MnVTe2 (space group R-3m), transition: Néel by PBE+U linear response, Monte Carlo => linear-response Néel temperature TN 126 K [measured: Mn0.5V0.5Te (alloy, NiAs type, P63/mmc): Néel temperature 205 K (neutron diffraction)]